DFT results

NbSeTe in P3̄m1, trigonal, atomically thin sheet, layer count 5 by rev-vdW-DF2 (remark: doubtful) => work function 5.5 eV
CdZn₃S₂Se₂ in Fmm2, orthorhombic by DFT-PBE => mixing enthalpy with respect to P4̄m2 Cd₂SSe and P4̄m2 Zn₂SSe 8.105 meV/atom, harmonic mean of the directional hole effective masses 0.265 m0
AuSbTe2 in R3m by PET-OMAD-S (machine-learned potential) => ΔE_f -0.1 eV atom⁻¹
Ga₅PAs₄ in Cm, monoclinic, neutral vacant As site (site 1 of 4), 30-atom simulation cell, with respect to the elemental phases by r2SCAN+D3(BJ) (remark: doubtful: it includes the strain energy of another functional's geometry) => formation enthalpy 3.8 eV
MgCdS₂ in P3m1, trigonal, neutral vacant Cd site, 36-atom supercell by PBE+D3(BJ) => total magnetic moment per cell 1.988 μB, maximum site-projected spin moment 0.219 μB
HgZnSeTe in R3m, rhombohedral, (112̄0) surface, film 4.4 angstroms in thickness by DFT-PBE => valence band maximum below the vacuum level 5.5 eV
BiSbTe3 in P21/m by PBE+D3(BJ) (remark: doubtful: the gap is so narrow that the bands may be crossed or inverted) => theoretical E_g (direct) 0.080 eV
Co2BrCl5 in Amm2 by PET-OMat-S (machine-learned potential) (remark: doubtful: it includes the strain energy of another functional's geometry) => mixing enthalpy with respect to P63/mcm CoCl₃ and P63/mcm CoBr₃ -0.977 meV/atom
Ge₄SSeTe₂ in P2₁/m, monoclinic, atomically thin sheet, layer number N = 1 by rev-vdW-DF2 => valence band maximum below the vacuum level 4.7 eV
VSe in P63/mmc, (11-20) surface, 7.3 Å film by r2SCAN+rVV10 (remark: not the ground state) => density of electronic states g(E) within roughly 0.4 eV on either side of the Fermi level 0.656 states/eV per atom, spin polarization P close to the Fermi level 51.04 %, maximum site-projected spin moment 2.527 μB
Ge2SeS, sheet by PET-OMAD-S (machine-learned potential) => E_mix (reference: GeSe and GeS sheets of the same type) 4.247 meV/atom
BaSrCa2Ti4O12 in I4/mmm by DFT-PBE (remark: doubtful) => harmonic mean of the directional hole effective masses 1.211 m0
Fe4Co3NiAl8 in Pm-3m by DFT-PBE => compression modulus 178 GPa
Co in Fm-3m, (110) surface, 7.3 Å film by DFT-PBEsol => net spin moment 1.7 μ_B/atom
Hg4TeS3 in P-43m by PBE0 => theoretical E_g 0.0 eV
2H-molybdenum(IV) selenide in P6₃/mmc, hexagonal, Mo-site Cr, substituted fraction x = 1/8 by DFT-PBE (remark: doubtful: it includes the strain energy of another functional's geometry) => substitutional energy 0.8 eV